Compound & Space group & System & Functional & Remark & Energy of defect formation with the Fermi level at the gap centre [eV] \\
\hline
C$_{6}$H$_{4}$N$_{4}$O$_{3}$Zn & P2$_{1}$/c, #14 & $\mathrm{V_{N}}$ defect, 4e (0.36, 0.02, 0.89), μ$_{i}$ from equilibrium with the host's decomposition phases & r²SCAN+rVV10 with HSE06 band edges & further charges may be stable & -0.80 \\